Calculated properties

Zr2Ti2AsSb (I4mm, tetragonal) / PET-OMAD-S (machine-learned potential) / bulk modulus: 120 GPa
SrZnO2 (P3121) / GGA-PBEsol / bulk modulus: 101 GPa
W2Ru5Al (Amm2) / GGA-PBEsol / bulk modulus: 305 GPa
Al8In (I4/mmm, tetragonal) / PET-OMat-S (machine-learned potential) / bulk modulus: 64 GPa
Ba2Mg2SeS3 (Pmm2) / GGA-PBEsol / bulk modulus: 51 GPa
NaScTe2 (P-3m1) / DFT-LDA / bulk modulus: 40 GPa
cadmium metatantalate (Imm2, orthorhombic) / GGA-PBEsol / bulk modulus: 180 GPa
Hg3Zn3S5Se (P3m1, trigonal) / Stillinger-Weber (force field) / bulk modulus: 81 GPa
ScAlSi (Cmcm) / HSE / bulk modulus: 104 GPa
Mg3Pd6AgAu2 (C2/m, monoclinic) / PET-OMAD-S (machine-learned potential) / bulk modulus: 136 GPa
Nb2MoS5Se (Cm, monoclinic) / rVV10 / bulk modulus: 52 GPa
Rb2Pt (Fm-3m, cubic) / MACE-MPA-0+D3(BJ) (machine-learned potential) / bulk modulus: 11 GPa